Compound	Case	Functional	Remark	Result
clean (100) surface of TiN	tricarbonyl(trimethylenemethane)ruthenium adsorbed on a full inhibitor layer of butanoic acid (bound by nPrCOOH → C4H7O2* + ½ H2; 5.6 per nm²), less one molecule per cell,, 1.78 nm² supercell, gas pressure 10 Pa	transition-state theory on rev-vdW-DF2//r²SCAN+rVV10	not checked against measurements; its electronic state is in doubt; with estimated vibrations	log10 of the equilibrium fractional coverage by the intact molecule, ignoring reactions (250 °C) -11.3
bare (100) face of copper	reaction Ru(tmm)(CO)3 → Ru(tmm)(CO)2* + CO* (Ru(tmm)(CO)3 = tricarbonyl(trimethylenemethane)ruthenium), 1.01 nm² supercell	r²SCAN+rVV10	this method missed its lab check on barriers; a higher saddle may lie on the way	transition-state energy (relative to the separated reactants) -1.24 eV